{"formula": "Ba₂SrCl₆", "sg": "P6̄2m, #189", "xc": "DFT-PBEsol", "wavenumber of the lowest-lying optical phonon at the Brillouin zone centre (negative if imaginary) [cm-1]": 55.92, "⟨ε_∞⟩": 3.436, "long-wavelength index of refraction (isotropic average)": 1.854, "Δn (n_e − n_o)": -0.033}
{"formula": "La₆Pt₂Au", "sg": "P3̄1m, #162", "xc": "vdW-DF3-opt1", "wavenumber of the lowest-lying optical phonon at the Brillouin zone centre (negative if imaginary) [cm-1]": 22.88}
{"formula": "WIr₂Co", "sg": "Ama2, #40", "xc": "DFT-PBEsol", "wavenumber of the lowest-lying optical phonon at the Brillouin zone centre (negative if imaginary) [cm-1]": 99.88}
{"formula": "ordered ReSi₀.₅Ge₀.₅", "sg": "P2₁, #4", "xc": "SevenNet-0 (machine-learned potential)", "wavenumber of the lowest-lying optical phonon at the Brillouin zone centre (negative if imaginary) [cm-1]": 56.64}